1. α-quartz SiO2 [P3221], interstitial F next to interstitial H: PBE0 transition level ε(+/0) measured from the VBM 0.50 eV, transition level ε(0/2-) measured from the VBM 6.92 eV
2. (01-1) triclinic SrBi2B4O10 surface [P-1, No. 2], terminated by O over O and Bi: r2SCAN meta-GGA ESS − EV (filled surface states) 0.45 eV, mean tensile surface stress (τ11 + τ22)/2 0.0 N/m
3. CaTi2O5 [Pbam], (111) surface, ending in Ca over 2 O: r2SCAN meta-GGA ESS − EV (filled surface states) 0.35 eV, mean tensile surface stress (τ11 + τ22)/2 0.2 N/m
4. orthorhombic Ag2ZnSiS4 [Pmn21, No. 31], Al dopant on a Si site (Al_Si): r2SCAN with HSE06 band edges transition level ε(0/-) measured from the VBM 0.53 eV, transition level ε(0/-) measured down from the CBM 2.01 eV